Relaxed structures from a DFT study of a free-standing (101) film of 8 cation layers cut from polar orthorhombic (Pca21) ZrO2; polar axis c, with 3 NH3 taken up on each face per 37 Å² cell

They can include metastable forms, forms that only their symmetry keeps from distorting, and reference structures, such as a clean host or a free molecule. Many lattices were held, and may come from another functional. Learned potentials proposed many of the starting structures, and made any amorphous part.

A film (18 H, 6 N, 32 O and 16 Zr atoms), relaxed in r2SCAN+rVV10:
72
Lattice="5.0622 0 0 0 7.3253 0 0 0 33.5" pbc="T T F"
H 3.022 2.444 6.991
H 4.043 1.427 7.747
N 3.491 2.275 7.876
H 1.754 7.283 8.107
H 0.441 3.825 8.2
H 2.001 4.4 8.258
H 0.781 1.214 8.431
H 2.763 1.99 8.539
H 0.747 5.405 8.609
N 1.085 4.44 8.694
N 1.053 0.293 8.762
H 4.125 2.879 9.72
O 4.668 2.83 10.515
O 2.49 5.757 10.752
Zr 1.361 0.147 10.907
O 2.218 2.131 10.897
Zr 1.205 4.105 11.074
O 0.038 5.848 11.173
O 0.194 0.915 12.43
Zr 3.654 2.162 12.418
O 2.649 0.19 12.643
O 2.532 4.017 12.631
Zr 3.721 5.707 12.657
O 5.055 3.837 12.891
O 2.698 2.126 14.288
O 4.81 6.366 14.265
Zr 1.321 0.332 14.372
O 2.377 5.649 14.511
Zr 1.37 3.765 14.572
O 0.246 2.002 15.01
O 2.388 0.289 16.134
O 0.245 4.505 16.121
Zr 3.714 5.769 16.177
O 2.659 3.712 16.317
Zr 3.74 1.89 16.394
O 4.831 0.076 16.844
O 2.656 5.701 17.932
O 4.798 2.632 17.99
Zr 1.35 3.874 18.041
O 2.397 1.824 18.163
Zr 1.332 7.321 18.24
O 0.251 5.505 18.756
O 0.273 0.745 19.846
O 2.428 3.801 19.775
Zr 3.703 1.978 19.875
O 2.682 7.242 19.974
Zr 3.741 5.416 20.123
O 4.809 3.593 20.673
O 2.594 1.87 21.586
Zr 1.344 0.055 21.688
O 2.263 5.363 21.782
O 4.705 6.214 21.75
Zr 1.333 3.463 22.037
O 0.264 1.674 22.628
O 2.465 7.309 23.389
O 2.93 3.494 23.504
Zr 3.575 5.478 23.552
O 0.393 4.433 23.686
Zr 3.642 1.58 23.88
H 1.071 4.824 24.338
H 0.707 7.113 24.632
N 4.754 7.071 24.683
N 2.396 5.322 25.358
H 0.918 2.187 25.465
O 2.468 1.435 25.629
N 4.997 2.492 25.605
H 4.975 3.505 25.647
H 4.526 6.926 25.662
H 2.405 4.489 25.936
H 2.214 6.133 25.943
H 2.7 1.937 26.411
H 4.734 2.115 26.509

A film (18 H, 6 N, 32 O and 16 Zr atoms), relaxed in r2SCAN+rVV10:
72
Lattice="5.0622 0 0 0 7.3253 0 0 0 32.7" pbc="T T F"
H 1.707 0.455 7.025
H 0.86 3.812 7.129
H 2.205 4.727 7.447
H 3.221 0.583 7.746
N 2.222 0.819 7.817
H 2.133 1.829 7.844
N 1.281 4.468 7.778
H 0.722 5.336 7.761
O 4.87 7.13 8.263
H 4.174 6.61 8.702
H 4.328 2.339 8.818
H 3.769 3.857 9.076
N 4.352 3.12 9.469
O 2.457 5.861 9.78
Zr 1.163 0.11 9.898
O 1.888 2.097 10.185
Zr 1.179 4.093 10.203
O 0.005 5.671 10.436
O 4.622 0.656 11.132
Zr 3.521 2.224 11.54
O 2.54 4.171 11.765
Zr 3.595 5.994 11.791
O 2.158 0.132 11.889
O 0.053 3.577 12.038
O 2.673 2.139 13.447
O 4.826 6.327 13.393
Zr 1.366 3.766 13.648
Zr 1.317 0.287 13.806
O 2.399 5.637 13.798
O 0.228 1.974 14.122
O 0.254 4.385 15.283
Zr 3.81 5.732 15.339
O 2.616 0.321 15.371
O 2.705 3.689 15.527
Zr 3.858 1.974 15.583
O 0.056 0.009 15.846
O 2.764 5.724 17.119
O 4.957 2.533 17.194
Zr 1.453 3.859 17.224
Zr 1.442 0.011 17.426
O 2.524 1.807 17.397
O 0.339 5.492 17.897
O 2.592 3.806 18.903
O 0.345 0.687 19.04
Zr 3.8 1.975 19.11
O 2.772 7.231 19.201
Zr 3.849 5.412 19.274
O 4.942 3.585 19.845
O 2.686 1.886 20.838
Zr 1.443 0.037 20.878
O 4.815 6.182 20.946
O 2.404 5.3 20.969
Zr 1.357 3.49 21.326
O 0.313 1.62 21.821
O 2.539 7.255 22.585
Zr 3.736 5.406 22.684
O 0.407 4.397 22.814
O 2.929 3.469 22.878
Zr 3.698 1.545 23.054
H 0.784 7.117 23.725
N 4.843 7.016 23.854
H 0.346 3.368 24.233
H 1.608 5.221 24.367
N 0.089 2.487 24.7
N 2.523 5.519 24.719
H 0.961 1.94 24.813
O 2.607 1.195 24.9
H 4.687 7.007 24.857
H 2.463 6.495 25.034
H 2.776 4.905 25.483
H 4.781 2.691 25.621
H 2.916 1.668 25.675
